DFT results

## Li3FeO4 (P2/c)
r²SCANh results
net magnetization: 0.00 Bohr magnetons per atom

## MgAl2O4 (R3m)
DFT (r2SCAN) results
net magnetization: 0.00 Bohr magnetons per atom

## BaZn(SeO3)2 (P2_1/m)
DFT-PBE results
net magnetization: 0.00 Bohr magnetons per atom

## MgMnGe (F-43m)
DFT (r2SCAN) results
net magnetization: 0.00 Bohr magnetons per atom

## Lu2(CN2)3 (P6/mmm)
DFT-PBE results
net magnetization: 0.00 Bohr magnetons per atom

## KLuTe2 (R-3m)
r²SCAN+rVV10 results
net magnetization: 0.00 Bohr magnetons per atom

## Li2BaZnAs2 (C2/m)
DFT-PBE results
net magnetization: 0.00 Bohr magnetons per atom

## Zr2OsTe2 (P6_3/mmc)
r²SCAN+rVV10 results
net magnetization: 0.00 Bohr magnetons per atom